Computed values

r²SCAN + SOC predicts that electrons in orthorhombic-I zirconium dioxide in Pbca has a Seebeck coefficient (1e+18 cm⁻³ doping, 300 K) of -653 μV/K, a Seebeck coefficient (1e+19 cm⁻³ doping, 300 K) of -455 μV/K, a Seebeck coefficient (1e+20 cm⁻³ doping, 300 K) of -258 μV/K and a Seebeck coefficient (1e+21 cm⁻³ doping, 300 K) of -91 μV/K. HSE06 + SOC predicts that holes in lanthanum magnesium palladium oxide (La2MgPdO6) in P2_1/c has a Seebeck coefficient (1e+18 cm⁻³ doping, 300 K) of 707 μV/K, a Seebeck coefficient (1e+19 cm⁻³ doping, 300 K) of 509 μV/K, a Seebeck coefficient (1e+20 cm⁻³ doping, 300 K) of 313 μV/K and a Seebeck coefficient (1e+21 cm⁻³ doping, 300 K) of 131 μV/K. r²SCAN + SOC gives holes in mercury beryllium telluride (Hg3BeTe4) in P-43m (remark: The undoped crystal's own electrons and holes change the coefficient by 10 μV/K or more up to 10¹⁹ per cm³ at 600 K and up to 10¹⁹ at 900 K, and the second set's often at heavier doping and lower temperature too. Those values, of which some even have their sign reversed, hang on the gap, and on giving electrons and holes the same relaxation time. r2SCAN usually makes a gap too narrow. HSE06 gives these bands a gap of 0.63 eV) a Seebeck coefficient (1e+18 cm⁻³ doping, 300 K) of 500 μV/K, a Seebeck coefficient (1e+19 cm⁻³ doping, 300 K) of 305 μV/K, a Seebeck coefficient (1e+20 cm⁻³ doping, 300 K) of 125 μV/K and a Seebeck coefficient (1e+21 cm⁻³ doping, 300 K) of 34 μV/K. HSE06 + SOC predicts that holes in indium gallium tin fluoride (InGaSnF6) in P3m1 has a Seebeck coefficient (1e+18 cm⁻³ doping, 300 K) of 731 μV/K, a Seebeck coefficient (1e+19 cm⁻³ doping, 300 K) of 533 μV/K, a Seebeck coefficient (1e+20 cm⁻³ doping, 300 K) of 336 μV/K and a Seebeck coefficient (1e+21 cm⁻³ doping, 300 K) of 148 μV/K. r²SCAN + SOC predicts that electrons in AgIn3Sb2Te2 in P-4m2 (remark: The undoped crystal's own electrons and holes change the coefficient by 10 μV/K or more up to 10¹⁸ per cm³ at 600 K and up to 10¹⁹ at 900 K, and the second set's often at heavier doping and lower temperature too. Those values hang on the gap, and on giving electrons and holes the same relaxation time. r2SCAN usually makes a gap too narrow. HSE06 gives these bands a gap of 0.27 eV) has a Seebeck coefficient (1e+18 cm⁻³ doping, 300 K) of -87 μV/K and a Seebeck coefficient (1e+19 cm⁻³ doping, 300 K) of -44 μV/K. r²SCAN + SOC predicts that electrons in bismuth tin selenide (Bi2SnSe4) in R-3m (remark: The undoped crystal's own electrons and holes change the coefficient by 10 μV/K or more up to 10¹⁸ per cm³ at 300 K, up to 10¹⁹ at 600 K and up to 10²⁰ at 900 K, and the second set's often at heavier doping and lower temperature too. Those values, of which some even have their sign reversed, hang on the gap, and on giving electrons and holes the same relaxation time. r2SCAN usually makes a gap too narrow. HSE06 gives these bands a gap of 0.20 eV) has a Seebeck coefficient (1e+18 cm⁻³ doping, 300 K) of -101 μV/K, a Seebeck coefficient (1e+19 cm⁻³ doping, 300 K) of -108 μV/K and a Seebeck coefficient (1e+20 cm⁻³ doping, 300 K) of -44 μV/K. HSE06 predicts that electrons in sodium samarium selenide (NaSmSe2) in R-3m has a Seebeck coefficient (1e+18 cm⁻³ doping, 300 K) of -515 μV/K, a Seebeck coefficient (1e+19 cm⁻³ doping, 300 K) of -319 μV/K, a Seebeck coefficient (1e+20 cm⁻³ doping, 300 K) of -140 μV/K and a Seebeck coefficient (1e+21 cm⁻³ doping, 300 K) of -37 μV/K. HSE06 + SOC predicts that electrons in Fe2P-type Pt2Ge in P-62m has a Seebeck coefficient (1e+18 cm⁻³ doping, 300 K) of 2 μV/K, a Seebeck coefficient (1e+19 cm⁻³ doping, 300 K) of 2 μV/K, a Seebeck coefficient (1e+20 cm⁻³ doping, 300 K) of 2 μV/K and a Seebeck coefficient (1e+21 cm⁻³ doping, 300 K) of 3 μV/K. HSE06 + SOC predicts that holes in niobium cobalt gallium antimonide (Nb2Co2GaSb) in I-42d has a Seebeck coefficient (1e+18 cm⁻³ doping, 300 K) of 496 μV/K, a Seebeck coefficient (1e+19 cm⁻³ doping, 300 K) of 303 μV/K, a Seebeck coefficient (1e+20 cm⁻³ doping, 300 K) of 136 μV/K and a Seebeck coefficient (1e+21 cm⁻³ doping, 300 K) of 63 μV/K. r²SCAN + SOC gives electrons in CdC7H2O6·3H2O in P1 (remark: The electrons are so heavy that they may hop rather than move in bands, which the calculation assumes) a Seebeck coefficient (1e+18 cm⁻³ doping, 300 K) of -714 μV/K, a Seebeck coefficient (1e+19 cm⁻³ doping, 300 K) of -516 μV/K, a Seebeck coefficient (1e+20 cm⁻³ doping, 300 K) of -321 μV/K and a Seebeck coefficient (1e+21 cm⁻³ doping, 300 K) of -142 μV/K. r²SCAN + SOC predicts that electrons in niobium ruthenium silicide (Nb2Ru3Si2) in R3m (remark: The undoped crystal's own electrons and holes change the coefficient by 10 μV/K or more up to 10¹⁸ per cm³ at 300 K, up to 10¹⁹ at 600 K and up to 10²⁰ at 900 K, and the second set's often at heavier doping and lower temperature too. Those values hang on the gap, and on giving electrons and holes the same relaxation time. HSE06 gives these bands a gap of 0.65 eV) has a Seebeck coefficient (1e+18 cm⁻³ doping, 300 K) of -389 μV/K, a Seebeck coefficient (1e+19 cm⁻³ doping, 300 K) of -244 μV/K, a Seebeck coefficient (1e+20 cm⁻³ doping, 300 K) of -87 μV/K and a Seebeck coefficient (1e+21 cm⁻³ doping, 300 K) of -22 μV/K. HSE06 + SOC gives electrons in Mg2ZnP2 in P3m1 a Seebeck coefficient (1e+18 cm⁻³ doping, 300 K) of -483 μV/K, a Seebeck coefficient (1e+19 cm⁻³ doping, 300 K) of -288 μV/K, a Seebeck coefficient (1e+20 cm⁻³ doping, 300 K) of -117 μV/K and a Seebeck coefficient (1e+21 cm⁻³ doping, 300 K) of -44 μV/K. HSE06 + SOC gives electrons in Ag3InAs2O8 in C2/m a Seebeck coefficient (1e+18 cm⁻³ doping, 300 K) of -346 μV/K, a Seebeck coefficient (1e+19 cm⁻³ doping, 300 K) of -162 μV/K and a Seebeck coefficient (1e+20 cm⁻³ doping, 300 K) of -45 μV/K. r²SCAN + SOC predicts that holes in ordered Sn0.5Ge0.5Te in R3m (remark: The undoped crystal's own electrons and holes change the coefficient by 10 μV/K or more up to 10¹⁹ per cm³ at 300 K, up to 10²⁰ at 600 K and up to 10²⁰ at 900 K, and the second set's often at heavier doping and lower temperature too. Those values, of which some even have their sign reversed, hang on the overlap, and on giving electrons and holes the same relaxation time. r2SCAN can close a real gap. HSE06 gives these bands a gap of 0.05 eV) has a Seebeck coefficient (1e+18 cm⁻³ doping, 300 K) of -54 μV/K, a Seebeck coefficient (1e+19 cm⁻³ doping, 300 K) of -28 μV/K, a Seebeck coefficient (1e+20 cm⁻³ doping, 300 K) of 53 μV/K and a Seebeck coefficient (1e+21 cm⁻³ doping, 300 K) of 18 μV/K. r²SCAN + SOC gives holes in cubic calcium metatantalate a Seebeck coefficient (1e+18 cm⁻³ doping, 300 K) of 750 μV/K, a Seebeck coefficient (1e+19 cm⁻³ doping, 300 K) of 552 μV/K, a Seebeck coefficient (1e+20 cm⁻³ doping, 300 K) of 355 μV/K and a Seebeck coefficient (1e+21 cm⁻³ doping, 300 K) of 166 μV/K. HSE06 + SOC predicts that holes in intermetallic Ca2MgBi2 in Cmc2_1 has a Seebeck coefficient (1e+18 cm⁻³ doping, 300 K) of 264 μV/K, a Seebeck coefficient (1e+19 cm⁻³ doping, 300 K) of 113 μV/K and a Seebeck coefficient (1e+20 cm⁻³ doping, 300 K) of 43 μV/K.